The etch step (*N)3Si(NH2) + HCl(g) → (*N)3SiCl + NH3(g) (HCl replacing NH2) on β-phase Si3N4 (10-10) surface functionalized with NH2 at 4.5 groups/nm² and NH at 4.5 groups/nm² (1.32 nm² surface cell) was studied in HSE06-D3(BJ)//r2SCAN+rVV10 with a ωB97M-V cluster correction (remark: r2SCAN+rVV10 missed its lab check on barriers; a higher saddle may lie on the way; a lower path may exist; the saddle covers only a later part of the step), where its transition-state energy (relative to the separated reactants) equals -0.08 eV.
Y incorporated on the Al sublattice adjacent to Zr incorporated on the Al sublattice in α-aluminum oxide (space group R-3c, #167) (charge 0, spin 1/2, about C3 symmetry, nucleus: Zr with 6 O at 2.05 to 2.16 Å, part of the defect and with the most spin) was studied in r2SCAN on HSE06 geometries (remark: hardly checked against measurements for such a metal; the orbital term is left out, and may be large; the isotropic part lacks core polarization; in a test radical the isotropic part was over 25% off the all-electron value), where its axial ⁹¹Zr hyperfine coupling b (A∥ = a + 2b) equals -14.5 MHz.